We ran r²SCAN on Hf3Si3As2Te (Pnma) and found that its ρ_calc is 8.88 g/cm³, its E_hull (compound itself excluded from the hull) is 95 meV per atom, its atomisation energy per atom is 5.25 eV atom⁻¹ and its electronic density of states at the Fermi level N(E_F) is 0.23 per eV per atom.

When Zn5Te4S (Imm2, No. 44) is calculated with r2SCAN+rVV10, the magnetic moment per atom is 0.00 Bohr magnetons per atom.

When TiV4MoO9(01-12) surface (P-3, No. 147) is calculated with r²SCAN (remark: on (01−12), next to Mo and O), the dissociative adsorption barrier of gas-phase H2 (r2SCAN) is 0.07 eV, the H2 dissociation barrier relative to the adsorbed molecule at the r2SCAN level is 0.48 eV, the E_TS(H2 dissociation, r²SCAN) is 0.07 eV and the energy of dissociatively adsorbed H2 with adjacent fragments, using the r²SCAN functional is -0.37 eV.

We ran r2SCAN+rVV10 on BeGaAsTe (Pmm2, No. 25) and found that its ΔE_f is -0.39 eV atom⁻¹.

We ran r2SCAN+rVV10 on Bi4Se2S (R-3m, No. 166) and found that its cell volume per atom is 29.9 Å³/atom.

When CuBeTe2 (R3m, No. 160) is calculated with optB86b-vdW, the magnetic moment per atom is 0.00 Bohr magnetons per atom.

When TiCd3 (P63/mmc) is calculated with r²SCAN, the cell volume per atom is 20.2 Å³/atom.

We ran r²SCAN on the neutral N vacancy in CsZr2N3 (I4/mmm, No. 139) (N-rich growth conditions) and found that its formation enthalpy is 3.41 eV.

We ran RPBE against the same mixture relaxed again on Cr17FeSi36 (P4/mmm) (compare: mixture) and found that its RPBE reaction energy for formation from the competing phases is 15 meV per atom.

When NaSc2ZrO2N2 (R-3m) (no spin) is calculated with r²SCAN, the bulk modulus B is 155 GPa.

In experiments on NaBiO3 (R-3), the density is 6.5 g/cm³ (given as relative density). When ilmenite-type NaBiO3 is calculated with HSE, the calculated direct gap E_g^dir is 2.87 eV and the ρ_calc is 6.47 g/cm³.

When the (100) surface of YInAl2O6 (Pmc21) is calculated with r²SCAN, the γ_surf is 1.58 J m-2.

When Hf3InN(110) surface (Pm-3m, No. 221) is calculated with r²SCAN, the work function is 3.73 eV.

When YI3 (R-3, No. 148) is calculated with r2SCAN+rVV10, the bulk modulus B is 12 GPa.

We ran r²SCAN on BaCuN(001) surface (C2/c, No. 15) (remark: on the second side of (001), nearest to Ba and N) and found that its energy of dissociatively adsorbed NH3 with adjacent fragments, using the r²SCAN functional is -2.18 eV.

We ran r²SCAN on Hf3Mo2Si4 (P212121, No. 19) and found that its bulk modulus B is 185 GPa.

When MnPaU3N8 (I4mm, No. 107) is calculated with r²SCAN, the ΔE_f is -1.53 eV atom⁻¹.

When AgCu2TaSe4 (P-42m, No. 111) is calculated with HSE, the calculated direct gap E_g^dir is 3.00 eV.

We ran r²SCAN on BiSiAsO5 (P21) and found that its bulk modulus B is 22 GPa.

When Au2In3(0001) surface (P63/mmc, No. 194) is calculated with r²SCAN, the γ_surf is 0.66 J m-2.

When alpha-Be3N2 is calculated with r2SCAN+rVV10, the magnetic moment per atom is 0.00 Bohr magnetons per atom.

We ran r2SCAN+rVV10 on BaMgZnSe3 (Cmcm, No. 63) and found that its cell volume per atom is 24.8 Å³/atom.

We ran r2SCAN+rVV10 on Cs3VTe4 (Pnma, No. 62) and found that its ρ_calc is 4.53 g/cm³, its E_hull (compound itself excluded from the hull) is -8 meV per atom and its atomisation energy per atom is 3.15 eV atom⁻¹.

When C incorporated on the N sublattice in orthorhombic ZnSiN2 (Pna21, No. 33) is calculated with the study of a defect (r2SCAN, against HSE06's band edges), the defect formation energy (DFE) with E_F at the center of the band gap, under defect-favoring growth conditions is 2.01 eV.

We ran HSEsol on BaZnOTe (P63mc, No. 186) and found that its cell volume per atom is 25.1 Å³/atom.

We ran r²SCAN on Rh2TiSn(112) surface (I4/mmm, No. 139) and found that its γ_surf is 1.44 J m-2.

We ran HSE06, as a correction to r2SCAN+rVV10 on the (010) surface of BiScO4 (Cmmm) and found that its IP (HSE06) is 8.61 eV and its electron affinity χ of the lowest-energy surface calculated with HSE06 is 6.81 eV.

We ran r²SCAN on LuYGe2 (Amm2, No. 38) and found that its cell volume per atom is 21.9 Å³/atom.

When Be2TeS (Pna21, No. 33) is calculated with r2SCAN+rVV10, the ΔE_f is -0.78 eV atom⁻¹.

We ran r²SCAN on the neutral O vacancy in Pb5Hf4ZrO15 (R3c, No. 161) (O-rich growth conditions) and found that its formation enthalpy is 5.51 eV.

We ran r²SCAN on MoIr5Pt2 (R-3m, No. 166) and found that its bulk modulus B is 335 GPa.

When Li2CaMg2ON2 (R-3m, No. 166) is calculated with r2SCAN+rVV10, the G-modulus is 81 GPa and the Young's modulus is 193 GPa.